DFT results

According to r2SCAN+U+rVV10, the (23-50) surface of CuSiO3 (P63/m) (remark: perhaps lowered by a distortion) has a surface energy σ of 0.2 J m⁻².

According to r2SCAN+D4, YSc3Hf5Ge8Se24 (Cm) has a formation energy from the elements of -1.1 eV per atom.

At the r2SCAN+U level, the (10-17) NiMnAl2O6 surface (R3) shows a surface energy σ of 1.7 J m⁻².

At the r2SCAN meta-GGA level, the (101) orthorhombic dimanganese boride surface shows a work function of 4.6 eV.

At the r2SCAN meta-GGA level, Mn4GaAl5 (C2/m) shows a formation energy from the elements of -0.2 eV per atom.

At the r2SCAN meta-GGA level, PdSn7Si16O48 (P2) shows a calculated density of 4.14 g cm⁻³, an energy relative to competing phases of 63 meV/atom and a cohesive energy (E_coh) of 5.79 eV per atom.

According to r2SCAN meta-GGA, a neutral O vacancy in TlCu3Al4O12 (Im-3) has a net magnetic moment of the vacancy supercell relative to the pristine supercell of 0.00 μB.

At the r2SCAN meta-GGA level, the (201) SmRuGe surface (Pnma) shows a surface energy σ of 1.4 J m⁻².

According to r2SCAN meta-GGA, the neutral N vacancy in Mn3MoN4 (P6_3/mmc) (N-rich) has an E_form of 0.9 eV.

According to r2SCAN+rVV10, RbKNaBiTe3 (P2_13) has a calculated density of 4.66 g cm⁻³, an energy relative to competing phases of 34 meV/atom and a cohesive energy (E_coh) of 2.75 eV per atom.

At the r2SCAN meta-GGA level, BaSrCa4Ru8Si8 (Amm2) shows a G of 37 GPa and a Young's modulus of 86 GPa.

According to HSE06 hybrid DFT, Ag2HgGeS4 (Pc) has a cell volume per atom of 23 Å³ per atom.